Task: estimate the DFT (r2SCAN) result for LiSrPdH₃ [P6₃/mmc].
Answer: cell volume per atom 13 Å³/atom

Q: What does HSEsol give for SbI₃Cl₆ [C2/m]?
A: The cell volume per atom is 41 Å³/atom.